DFT results

Calculations on NbO2I (space group Pnma, No. 62) with r2SCAN+rVV10 yield an E_form of -2.23 eV/atom.

With r²SCAN, we obtain for CrMnAs2 (chromium manganese arsenide) (space group Pnnm, No. 58) an elastic tensor component C44 of 42.9 GPa, an elastic tensor component C55 of 76.5 GPa and an elastic tensor component C66 of 73.5 GPa.

Calculations on Ba2ThCd2Sb4 (barium thorium cadmium antimonide) (space group C2/m, No. 12) with r2SCAN+rVV10 yield an average Bader charge of Ba of 1.32 e, an average Bader charge of Th of 1.84 e, an average Bader charge of Cd of 0.21 e and an average Bader charge of Sb of -1.22 e.

Calculations on PrPm2N3 (praseodymium promethium nitride) (space group P-3m1, No. 164) with r²SCAN yield an average volume per atom of 17.0 Å^3/atom.

Calculations on Nb6W5Mn intermetallic (space group Immm, No. 71) with r²SCAN yield a net magnetization of 0.00 μB per atom.

Calculations on La5As4N (space group I4, No. 79) with r2SCAN+rVV10 shifted to the HSE06 gap yield an ordinary-ray index of refraction at a wavelength of 589 nm of 3.07 and a refractive index n in the crystallographic c direction at λ = 589 nm of 3.34.

With r²SCAN, we obtain for YCo2GaC (yttrium cobalt gallium carbide) (space group Cmcm, No. 63) a shortest Co–C distance of 1.74 Å, a shortest Co–Ga distance of 2.41 Å and a shortest Y–C distance of 2.61 Å.

Calculations on YMnInS3 (yttrium manganese indium sulfide) (space group Pnma, No. 62) with r2SCAN shifted to the HSE06 gap yield a n_∞ of 2.92, an electronic dielectric constant of 8.50, an index of refraction at 589 nm of 3.52, a static electronic birefringence of 0.199, a birefringence at 589 nm of 0.488 and a lowest photon energy with direct absorption coefficient α_dir ≥ 1 μm⁻¹ of 1.86 eV.